[DFT (r2SCAN)] Pd2Mg3Sc3 (No. 189): elongation of the equilibrium shape = 1, flatness of the equilibrium shape = 1.05, share of the equilibrium shape on its main form of face = 42 %, mean surface energy of the equilibrium shape = 1.17 J/m², formation energy of a 5 nm particle = -0.296 eV per atom, sphericity of the equilibrium shape = 0.96
[r2SCAN+rVV10] Sc5SiTe4 (I4/m): elongation of the equilibrium shape = 1, flatness of the equilibrium shape = 1.03, share of the equilibrium shape on its main form of face = 39 %, mean surface energy of the equilibrium shape = 0.66 J/m², formation energy of a 5 nm particle = -1.120 eV per atom, sphericity of the equilibrium shape = 0.85